1. TiNbO4(100) surface (Cmmm), 9.9 Å thick film: DFT-PBEsol surface energy 0.96 J/m2
2. anti-CdI2-type tantalum hemicarbide(10-10) surface, 8.0 Å thick film: MACE-MPA-0 (machine-learned potential) surface energy 3.19 J/m2
3. MgZnO2 (P3m1), La_Mg defect (site 2 of 2), x_La = 12.5%: DFT-PBEsol (remark: doubtful) computed largest energy gap near the Fermi level 1.481 eV; vs expt.: Mg0.5Zn0.5O (alloy): band gap = 4.5 eV (film, metastable solid solution)
4. Ge3Si11 (Cm), neutral V_Ge defect (site 3 of 3), 56-site supercell, μ_Ge at the Ge-rich limit: LAK (remark: doubtful: it includes the strain energy of another functional's geometry) E_form 4.18 eV
5. Cs3Mg3Br7Cl2 (C2/m): PBEsol+D3(BJ) volume per atom 29.0 Å^3/atom
6. BiSbSe2Te (R3m): DFT-PBEsol (remark: doubtful: it includes the strain energy of another functional's geometry) enthalpy of formation -0.23 eV per atom
7. CdZnS2 (P3m1): DFT-PBE lattice parameter a 4.008 angstrom, unit-cell parameter c 6.631 angstrom, theoretical density 4.355 g/cm³, mean nearest-neighbour (NN) spacing 2.412 angstrom, separation of the closest pair of atoms 2.351 angstrom
8. CuAuSn, (001) slab, ~13 Å thick ({001} of the parent tetragonal lattice), outermost Sn replaced by Pb: DFT-PBE (remark: doubtful) density of states within about 0.2 eV of the Fermi energy 0.420 states/eV per atom
9. tungsten carbide (WC) (Immm), O_C defect, -1.5% biaxial strain in the (110) plane, 1/16 doping: DFT-PBEsol density of states within about 0.4 eV of the Fermi energy 0.508 states/eV per atom
10. cubic diamond (carbon), (111) surface, 12.4 Å film with H-terminated surfaces: DFT-PBE surface energy referenced to the bulk and molecular H2 -0.969 J/m2
11. HfVS4 (P2/m), two-dimensional structure, 2-layer-thick film: DFT (LDA) electron work function 6.03 eV
12. Mg2PtSi(10-10) surface (P63/mmc), 11.0 Å thick film: DFT (LDA) surface energy 1.61 J/m2
13. Fe2O3 (R-3c), (0001) surface, 6.6 Å film: DFT-PBEsol (remark: doubtful) surface energy 1.44 J/m2; vs expt.: Fe2O3 (haematite, R-3c): mean surface energy = 1.357 J/m² (surface free energy in vacuo)
14. NbWS3Se, two-dimensional structure: DFT (r2SCAN) density of states within about 0.4 eV of the Fermi energy 0.398 states/eV per atom
15. SnPbGeSi3N8 (Pm): DFT-PBE (remark: doubtful) hole effective mass mh* harmonically averaged over directions 1.723 m0
16. In4TeSe2S (P3m1), P substituting for Se (site 2 of 2), 12.5% P: PBE+D3(BJ) lattice parameter a 4.068 angstrom, unit-cell parameter c 16.55 angstrom, average distance from the dopant site to its 3 nearest neighbors 2.521 angstrom, per-atom volume change ΔV/V0 -0.596 %
17. WMoS3Te (P3m1), neutral S_Mo defect, 24 atoms per supercell: DFT (r2SCAN) (remark: doubtful: the moment doesn't fit the electron count, so bands are partly filled on this k-mesh) computed energy gap between occupied and unoccupied states 0.000 eV
18. ScVTe10 (Amm2), sheet, 2 layers: PBE+D3(BJ) (remark: doubtful) net spin moment 0.04 Bohr magnetons per atom
19. potassium iodide (KI), (001) slab, ≈10-Å-thick layer: PBE+D3(BJ) computed band gap 4.04 eV
20. AuCoNi2Sn4 (P2/m): DFT (r2SCAN) computed band gap 0.00 eV
21. FeB-type titanium monosilicide(100) surface, 6.5 Å thick film: DFT-PBEsol (remark: doubtful: it includes the strain energy of another functional's geometry) surface energy 2.50 J/m2
22. hafnium(IV) nitride (Hf3N4) (I41/amd), Al_Hf defect (4-fold site), 1 in every 12 substituted: PET-OMat-S (machine-learned potential) substitutional energy 3.04 eV
23. wurtzite GaN (P63mc), (10-10) surface, 11.0 Å film: revPBE+D3(BJ) (remark: doubtful: it includes the strain energy of another functional's geometry) surface energy 2.27 J/m2
24. Sr2F3Cl(11-20) surface (R3m), 4.2 Å thick film: PBE0@PBE CBM depth below vacuum 1.07 eV